| Compound | Symmetry | Case | Method | Remark | Result |
|---|---|---|---|---|---|
| monoclinic HfO2 | P21/c | Cu–Al defect pair (Cu_i–Al_Hf), charge +1, spin 1/2, about C1 symmetry, nucleus: O with 1 Cu at 1.92 Å and 3 Hf at 2.12 to 2.18 Å, 1.92 Å from the atom with the most spin | PBEsol on HSE06 geometries | - | ¹⁷O isotropic hyperfine coupling constant -23.0 MHz; anisotropic part b of the ¹⁷O hyperfine interaction (A∥ = a_iso + 2b) -16.0 MHz; quadrupolar coupling constant χ of oxygen-17 -3.18 MHz; atomic spin population (Voronoi partitioning) 0.094 electrons |
| alpha-Al2O3 | R-3c | C on O's site next to Ga on Al's site, charge +3, spin 1/2, about C1 symmetry, nucleus: O with 4 Al at 1.85 to 2.01 Å, 2.49 Å from the atom with the most spin | HSE06 | - | ¹⁷O isotropic hyperfine coupling constant -17.8 MHz; anisotropic part b of the ¹⁷O hyperfine interaction (A∥ = a_iso + 2b) -7.28 MHz; quadrupolar coupling constant χ of oxygen-17 2.83 MHz; asymmetry parameter η 0.28; atomic spin population (Voronoi partitioning) 0.043 electrons; local s-channel spin population (PAW-sphere projection) 0.002 electrons |
| ZrHfO4 | Pc | Si–C defect pair (Si_Hf–C_O), polar orthorhombic phase, Hf and Zr in alternate (001) planes, charge -1, spin 1/2, on the O site with 2 Hf and 2 Zr at a mean 2.19 Å, about C1 symmetry, nucleus: O with 1 Si at 1.68 Å and 2 Zr at 2.07 to 2.27 Å, 2.64 Å from the atom with the most spin | r2SCAN on HSE06 geometries | this charge is never the stable one; in a test radical the isotropic part was over 25% off the all-electron value | ¹⁷O isotropic hyperfine coupling constant -14.5 MHz; anisotropic part b of the ¹⁷O hyperfine interaction (A∥ = a_iso + 2b) -5.31 MHz |